DFT results

crystal  system  theory  remark  result
reaction TiCpCl3* + H* → TiCl3* + CpH* on N/Ti-terminated TiN(100)  -  r2SCAN+rVV10//rev-vdW-DF2  the same calculation in rev-vdW-DF2 missed its lab check; the saddle is only one stage's, and another may be higher; a lower minimum lies just before the saddle; DFT didn't follow the whole path  activation energy E_a (reference: reactants adsorbed separately) 0.44 eV
sphalerite-structure GaN:(Zn,Hf) with 25 at.% Zn and 25 at.% Hf relative to all cations  unstressed, disorder represented by a single Ga24Zn12Hf12N48 quasirandom cell  DFT (PBEsol)  not checked against measurements  a-axis length 4.623 Å
Si  N–C defect pair (N_{i}–C_{Si}), charge -1, atom: C with 4 Si at 1.94 to 2.02 Å, part of the defect  r2SCAN ΔSCF  such values missed their lab check; one k-point can split like atoms by about 0.3 eV  C 1s core-level shift with respect to C_Si in the 0 charge state -0.74 eV; C 1s BE shift due to initial-state effects, relative to the C-on-Si defect at q = 0 -0.82 eV; final-state contribution to the C 1s core-level shift relative to C on the Si site in charge state 0 0.08 eV
bare RuAl(110)  C atom (bonded to H, N and C, and to Al and Ru of the surface) of intact adsorbed pyridine, coverage 1.00 per nm²  RPBE ΔSCF on r2SCAN+rVV10 geometries  not checked against measurements  core-level C 1s binding-energy shift (relative to C bonded to H, N and C in gaseous pyridine, after adding the adsorbate-free surface's work function) -1.64 eV
the reaction HCl* → Cl* + H* on Rh(111) precovered with 6.0 I per nm²  1.01 nm² cell  harmonic transition-state theory on RPBE//rev-vdW-DF2  -  log10 of the reverse reaction rate per site in s⁻¹ at unit coverages and 300 °C 7.9
3C-SiC  silicon–carbon divacancy (V_{Si}–V_{C}), 3C polytype, charge +1, spin 3/2, about C3v symmetry, nucleus: Si with 4 C at 1.84 to 1.89 Å, 1.84 Å from the atom with the most spin, mean of 6 alike  hybrid DFT (HSE06)  a state with opposed spins is lower; not HSE06's ground state  net unpaired spin inside the atomic Voronoi polyhedron 0.011 electrons; atomic s spin population ρ_s (PAW sphere) -0.004 electrons; N_p↑ − N_p↓ in the atom's PAW sphere -0.008 electrons; N_d↑ − N_d↓ in the atom's PAW sphere 0.012 electrons
hexagonal wurtzite ZnO  (0001) film with ε_xx = ε_yy = +1% in the film plane, all dipoles reversed together via the layered hexagonal structure  DFT (PBEsol)  -  spontaneous polarization P_s (half the switched charge along c) 81.5 μC/cm2
the aqueous cleavage of the Si-Br bond of Si(SiH3)3-Br (a cluster model of silicon after a halogen's etch) by HF  3 further explicit waters, etchant at 1 mol/L, associative path  PBE0-D3(BJ)/SMD//B3LYP-D4  this method missed its lab check; the change with temperature is unreliable; rough, as its top isn't a saddle  log10 k (Eyring, per bond, k in s⁻¹, 80 °C, 1 M etchant) 4.5
adsorbed NH on the silicon-terminated (111) surface of CoSi2 already bearing 5.4 SiCl per square nanometer  in-plane cell area 1.12 nm²  rev-vdW-DF2  -  smallest bond length between N of the adsorbate and Si of the surface 1.89 Å; smallest bond length between N of the adsorbate and Co of the surface 2.03 Å; intra-adsorbate N–H bond length 1.03 Å
the aqueous reaction Si(OH)2(NH2)2 + H2O → NH3 + Si(OH)3(NH2)  undissociated molecules at 1 mol/L in pure water, no explicit solvent  ωB97M-V/SMD//B3LYP-D4  checked against only a few measurements  Δ_rG(25 °C) -47.7 kJ mol⁻¹; reaction electronic energy -37.2 kJ mol⁻¹
alpha-quartz SiO2  Si-site Be (Be_{Si}), total spin moment of 0 μB in the 0 charge state and 1 μB in the -1 charge state  HISS  the spin is unsure; a lower electronic state was found; one vibration describes it poorly; from an extrapolated curve; such barriers missed their lab check, and real ones can be far lower  height of the crossing point above the initial-state minimum in the configuration coordinate diagram, electron capture at q = 0 0.03 eV
gaseous SbO2F⁻  doublet, anion of: fluorodioxoantimony  ωB97X-D3(BJ)  -  distance between the central Sb atom and a coordinating O atom 1.844 Å; Sb–F interatomic distance 1.971 Å; F–Sb–O interatomic angle 103 °; O–Sb–O valence angle 120 °